DFT results

At the DFT-PBEsol level, the (110) face of thortveitite-type indium disilicate (10.5 Å film) shows a calculated band gap of 1.93 eV.
According to PBE0@PBE, the (001) face of scheelite-type zirconium germanate (8.0 Å film) has a calculated band gap of 6.27 eV.